a free-standing (011) film of 8 cation layers cut from polar orthorhombic (Pca21) ZrO2, polar axis c, with 1 × (O replaced by 2 F) on each face per 38 Å² cell, faces named by its polarization as cut by r2SCAN on r2SCAN+rVV10 geometries (remark: not checked against measurements; the film left that phase as it relaxed, and what it became depends on the search; the bare film is only metastable) → ΔE per O → 2 F exchange vs. the bare slab (HF in, H2O out, negative if favorable) -3.087 eV
In-Ga-O in the amorphous phase (In:Ga at. ratio 1:5), O atom (bonded to 3 Ga; 2.93 Å from the defect) at an O vacancy holding one H (charge -1; as H on metal; the missing O was bonded to 3 Ga; nearest metals Ga at 2.0 Å, Ga at 2.2 Å, Ga at 2.2 Å, Ga at 3.4 Å and In at 3.5 Å) by HSE06 on r2SCAN geometries (remark: such values missed their lab check; a learned potential made the glass; it may ionize in a larger cell; metals trap two of the electrons, and in HSE06 such forms are almost never as stable as charge +1) → ¹⁷O quadrupolar coupling constant C_Q 6.58 MHz
the reaction Si2H6* → SiH3SiH2* + H* on Si-terminated tetragonal MoSi2(112) precovered with 16.9 F per nm², 1.24 nm² cell by optB88-vdW//rev-vdW-DF2 (remark: the same calculation in rev-vdW-DF2 missed its lab check on clean surfaces' barriers; the layer has a lower arrangement that the search missed; the surface itself rearranges; the layer rearranges into a higher form than its reference, and a lower one may exist; may include a further rebuilding of the surface) → transition-state energy referenced to the vapor-phase reactant 0.85 eV, TS energy shift, covered minus clean surface, gas-referenced 0.82 eV
hydroxylated m-HfO2(-111) surface with 2.3 nm⁻² terminal OH, 2.3 nm⁻² bridging OH and 2.3 nm⁻² H2O, reaction O-H* + AlCl3 → O-AlCl2* + HCl (first ligand exchange), in-plane supercell area of 1.31 nm² by RPBE//r2SCAN+rVV10 (remark: not checked against measurements; includes a rearrangement of the surface; other bonds change too) → E_ads before reaction (negative = bound) -0.96 eV
SiFI3* dissociation into SiI3* and F* on the Si-terminated C49-TiSi2(021) surface (a < c < b) by harmonic transition-state theory on rev-vdW-DF2 (remark: this method missed its lab check on barriers; the surface itself rearranges; an adsorbate has partly split; the path may rise further; only an estimate, as no saddle converged) → lg(k_rev/s⁻¹) at 300 °C, site-normalised, unit coverages 3.0
bare Al(111), reaction Si2H6 → SiH3* + SiH3* (dissociative adsorption), 1.10 nm² cell by RPBE//r2SCAN+rVV10 (remark: r2SCAN+rVV10 missed its lab check on barriers; a lower path may exist) → activation energy from the adsorbed state 1.27 eV, saddle-point energy relative to the separated reactants 1.41 eV, max(Ej − Ei) over all states i and later states j of the reaction path 1.41 eV
unmodified TiC (100) surface, ordered monolayer of the thiol C4H10S (R-SH → RS* + ½ H2, R = butyl), areal density 3.57 nm⁻², 1-molecule supercell by rev-vdW-DF2 (remark: this kind of calculation missed its lab check) → ML thickness (top atom of uncoated substrate to top atom of film, leaving out H) 4.4 Å
Ga-Zn-O in the amorphous phase (Ga:Zn at. ratio 2:1), O atom (bonded to 2 Ga and 1 Zn; 2.96 Å from the defect) at an O vacancy holding one H (charge +1; as H on metal; the missing O was bonded to 3 Ga; nearest metals Ga at 1.8 Å, Ga at 1.9 Å, Ga at 2.9 Å, Ga at 3.5 Å and Zn at 3.5 Å) by HSE06 on r2SCAN geometries (remark: such values missed their lab check; a learned potential made the glass) → ¹⁷O quadrupolar coupling constant C_Q -4.99 MHz
OH adsorbed on TiN(111), with a full layer of F in the places of the next N, coverage 1.08 per nm², intact by rev-vdW-DF2 (remark: an idealized termination; at best metastable, as a reacted form is lower in r2SCAN+rVV10; a bond of the surface opens) → minimum O-Ti distance between adsorbate O and surface Ti 2.11 Å
Al(C2H5)3 on Al-terminated NiAl(100) by optB88-vdW//rev-vdW-DF2 (remark: the same calculation in rev-vdW-DF2 missed its lab check on binding energies; some starts fell apart, so it may be short-lived) → ΔG of adsorption at 200 °C and a pressure of 10 Pa, harmonic adsorbate model -0.11 eV, ΔG of adsorption at 300 °C and a pressure of 10 Pa, harmonic adsorbate model 0.18 eV, ΔG of adsorption at 400 °C and a pressure of 10 Pa, harmonic adsorbate model 0.46 eV
*AlH(CH3)2 → *Al(CH3)2 + *H on Ni2Al3(10-11) (Al-terminated) by RPBE//rev-vdW-DF2 (remark: this method puts whole depositions too far uphill) → reaction energy relative to isolated adsorbed species, without coadsorbate interactions 0.13 eV
wurtzite ZnO [P63mc, No. 186], substitutional rhodium impurity at the zinc site, charge 0, spin 3/2, about C3v symmetry, nucleus: Zn with 4 O at 1.96 to 1.98 Å, 3.24 Å from the atom with the most spin, mean of 3 alike by DD-PBE0 on HSE06 geometries (remark: the isotropic part lacks core polarization) → isotropic hyperfine coupling constant of ⁶⁷Zn -0.99 MHz, b(⁶⁷Zn) (hyperfine convention A∥ = a + 2b) -0.13 MHz
dissociation of adsorbed SiH2I2 into adsorbed SiHI2 and adsorbed H on the Si-terminated (011) surface of PtSi (b < a < c setting) precovered with 15.8 Si per nm², in-plane cell area 1.58 nm² by harmonic transition-state theory on optB88-vdW//rev-vdW-DF2 (remark: the same calculation in rev-vdW-DF2 missed its lab check on clean surfaces' barriers; the surface itself rearranges; the layer rearranges into a lower form than its reference; an adsorbed state may be short-lived; the search may have missed a lower arrangement of the layer) → lg(k_rev/s⁻¹) at 300 °C, site-normalised, unit coverages -3.8
c-Si, defect pair of a substitutional tellurium atom and a substitutional tellurium atom, charge +2, atom: Te with 3 Si at 2.58 Å, part of the defect by r2SCAN ΔSCF (remark: such values missed their lab check, which had only other elements; one k-point can split like atoms by about 0.3 eV) → Te 3d core-level binding energy shift relative to substitutional Te on the Si site in charge state +2 -0.79 eV, initial-state contribution to the Te 3d core-level shift relative to substitutional Te on the Si site in charge state +2 -0.90 eV, final-state component of the Te 3d CLS (vs. Te_Si with q = +2) 0.11 eV
a-In–Ga–Zn–O with cation ratio In:Ga:Zn = 5:1:6, O atom (bonded to 2 In and 1 Zn; to 3 In and 1 Zn without the defect; 2.80 Å from the defect) at an O vacancy with one H 2.4 Å away (charge -1; as H on metal; the missing O was bonded to 1 In and 2 Zn; the metals nearest to the vacant site are Zn at 1.5 Å, Zn at 1.6 Å, In at 2.4 Å, Zn at 2.8 Å and Zn at 2.9 Å) by HSE06 on r2SCAN geometries (remark: such values missed their lab check; a learned potential made the glass; it may ionize in a larger cell; metals trap two of the electrons, and in HSE06 such forms are almost never as stable as charge +1; the sign means little, as η is near 1) → ¹⁷O quadrupolar coupling constant C_Q 2.35 MHz
non-crystalline SiOCN with 11 atom % H (represented by Si40O40N18C10H14), reaction Si-N + H2S → Si-SH + H-N of one molecule with one Si-N bond, at one 1.72 Å bond picked for a low transition state, with the attacked Si bonded to 1 O and 3 N, and the leaving N to 1 H and 2 Si at angles of 116° and 116° to the bond, at the transition state by r2SCAN+rVV10 (remark: the glass is a bond-switching model; the attacked bond doesn't fully break) → imag. freq. (rest of host fixed) 96 cm^-1, interatomic distance from the attacked Si center to the leaving-group N 1.86 Å, Si–S_mol distance at the attacked Si 2.87 Å, distance d(S–H) between the molecule's S and the H being transferred 2.09 Å, distance d(N–H) between the leaving and transferred atoms 1.06 Å
an N vacancy with added F near the interface of SiO2 on the polar faces of GaN, 5.9 Å into the GaN from interface 2, the N face, (000-1), of GaN against SiO2 by r²SCAN (remark: one site in one model; the same calculation in HSE06 missed its lab check) → (+2/0) charge transition level above the VBM of GaN 2.10 eV
atomic H adsorbed on Ru(10-15) precovered with 1.2 dmpd per nm², 1.69 nm² cell, dmpd: 2,4-dimethylpentadienyl by optB88-vdW//rev-vdW-DF2 (remark: the same calculation in rev-vdW-DF2 missed its lab check on clean surfaces; the clean surface's cell may differ in width) → shift in adsorption energy vs. the clean surface (positive if weaker) 0.00 eV
aqueous cleavage of the Si-O bond of SiH2(SiH3)-OH (a cluster model of silicon) by acid hydrolysis with H3O⁺, associative attack at 1 molar etchant, with 3 more water molecules included explicitly by ωB97M-V/C-PCM//B3LYP-D4 (remark: this method missed its lab check; probably too high, as the hydronium must stay beside the bond) → ΔG‡(25 °C, largest rise from reactants or any earlier minimum) 45.4 kJ/mol, log10 of the pseudo-first-order Eyring rate constant per bond in s⁻¹ at 25 °C and 1 mol/L etchant 4.8
vacancy-compensated HfO2:La (space group Pca21, 12.5 at.% La on a cation basis, 3.12% of O sites empty, dopants filling neighboring cation planes ⊥ c in turn), stress-free Hf28La4O62 supercell, lowest-barrier unconstrained polarization reversal pathway found in 32 f.u. by HSE06 on r2SCAN+rVV10 geometries (remark: the polar phase is strongly distorted) → calculated band gap (at the transition state) 4.79 eV
Gd-substituted BaZrO3 perovskite (2 Gd replacing Ba, 1 Ba vacancy, 8-f.u. cell), most stable configuration found, relaxed to zero stress, Pmm2, apc ≤ bpc ≤ cpc by r2SCAN+rVV10 (remark: this method missed its lab check; the cell is polar, so this may be a frozen ferroelectric's response) → soft-mode frequency along the a axis 231 cm^-1, frequency of the soft mode polarized along b 235 cm^-1, ω_soft (E ∥ c) 203 cm^-1, proportion of the ionic dielectric response along a arising from the soft phonon 0.20, soft-mode dielectric strength normalised to the sum over all polar phonons (E ∥ b) 0.27, relative weight of the soft mode in the phonon part of the permittivity (E ∥ c) 0.29
splitting of surface-bound N2H4 into 2 surface-bound NH2 fragments on the (321) face of molybdenum already carrying 2.7 CH2CHCH2 per square nanometer, in-plane cell area 1.11 nm² by rev-vdW-DF2 (remark: this method missed its lab check on clean surfaces' barriers; the layer rearranges into a higher form than its reference, and a lower one may exist) → intrinsic activation energy of the surface step, from the adsorbed reactant 0.11 eV
protolytic elimination of HCl from Ru(OH)Cl(CO)3 + H2O to form Ru(OH)2(CO)3 in the gas phase by collision-limit rate theory on ωB97M-V//ωB97X-D3(BJ) (remark: this method missed its lab check on rates; no saddle was found, and the real rate may be far lower) → log10 of an upper limit on the reaction probability per collision at 100 °C in the high-pressure limit -12.9, log10 of an upper limit on the reaction probability per collision at 200 °C in the high-pressure limit -10.2, log10 of an upper limit on the reaction probability per collision at 300 °C in the high-pressure limit -8.4, log10 of an upper limit on the reaction probability per collision at 400 °C in the high-pressure limit -7.2
In-Zn-O in the amorphous phase (In:Zn at. ratio 2:1), In atom (bonded to 6 O; 2.85 Å from the defect) at interstitial H (charge +1; as a hydroxyl; nearest metals Zn at 2.4 Å, In at 2.6 Å, Zn at 2.8 Å, In at 2.9 Å and In at 2.9 Å) by HSE06 on r2SCAN geometries (remark: such values missed their lab check, which had only other elements; a learned potential made the glass) → indium-115 quadrupolar coupling C_Q -291 MHz
a-In–Ga–Zn–O with cation ratio In:Ga:Zn = 10:1:1, O atom (bonded to 2 In and 1 Zn at 1.86 to 2.13 Å), undefected host, quenched structure no. 7 by HSE06 on r2SCAN geometries (remark: such values missed their lab check; a learned potential made the glass) → ¹⁷O quadrupolar coupling constant C_Q 3.67 MHz
Al3Ti [I4/mmm, No. 139], unsupported 3.21-nm-thick nanosheet with (001) faces, made, D022-ordered, 15-monolayer slab, Al termination at both surfaces by r²SCAN → g(EF), electronic density of states per atom at the Fermi level 0.354 states/(eV atom)
ordered Mg0.125Zn0.875Se [F-43m, No. 216], chlorine in an interstitial position, chemically ordered alloy by DD-RSH-CAM (remark: a lower state may be missing; this method missed its lab check) → upper limit of the stable charge-state range 1 e, lowest charge state that is stable -1 e
gaseous Zr(NHMe)(NMe2)3, name: tris(dimethylamido)(methylamido)zirconium by G0W0@ωB97X-D3(BJ)//ωB97X-D3(BJ) (remark: not checked against measurements) → vertical ionization energy from occupied level 13 (counted from the HOMO, degenerate levels as one) 15.3 eV, vertical ionization energy from occupied level 14 (counted from the HOMO, degenerate levels as one) 15.4 eV, vertical ionization energy from occupied level 15 (counted from the HOMO, degenerate levels as one) 15.7 eV, vertical ionization energy from occupied level 16 (counted from the HOMO, degenerate levels as one) 19.5 eV, vertical ionization energy from occupied level 17 (counted from the HOMO, degenerate levels as one) 20.9 eV, vertical ionization energy from occupied level 18 (counted from the HOMO, degenerate levels as one) 22.6 eV
N-vacancy defect near the interface between Si2N2O and Si(001), a-Si2N2O side, 0.4 Å from interface 1, site with 3 Si nearest neighbors by HSE (remark: one site in one model) → net spin moment of the cell at charge +1 0.00 μ_B, closest Si–Si distance across the vacancy at charge +1 2.49 Å
gaseous Ni(CO)2(N2), name: dicarbonyl(dinitrogen)nickel by binary-encounter-Bethe (BEB) theory on Hartree-Fock orbitals with an ωB97M-V threshold (remark: not checked against measurements; its ionization threshold is unsure) → total ionization cross section at an incident electron energy of 10 eV 0.184 Å², total ionization cross section at an incident electron energy of 12 eV 0.451 Å²
wurtzite GaN [P63mc, No. 186], defect pair of a substitutional zinc impurity at the gallium site and hydrogen in an interstitial position, lowest-energy structure taken separately for each charge by HSE (remark: not checked against measurements) → relaxation volume of the defect with charge 0 7.0 Å³, rate of change of formation energy with (001) in-plane biaxial tensile strain at charge 0 -91 meV/%, formation energy change per unit tensile strain under [100] uniaxial stress, defect charge 0 -31 meV/%
bare anatase TiO2(001) surface, etch step CCl4(g) → CCl3 (near the surface, with no covalent bond to it) + Cl (on 1 Ti), with the surface's Ti-O and Ti-O parted, where the CCl3 is held as a cation (CCl4 breaking its C-Cl bond), surface area of 1.28 nm² per cell by HSE06-D3(BJ)//r2SCAN+rVV10 (remark: not checked against measurements; the saddle may be that of another motion; the surface is metastable, as it has a lower form) → activation energy from the adsorbed state 0.84 eV, transition-state energy vs. reactants at infinite separation 0.15 eV, reverse reaction barrier 0.30 eV, largest cumulative energy rise between any state and a later one on the reaction pathway 0.84 eV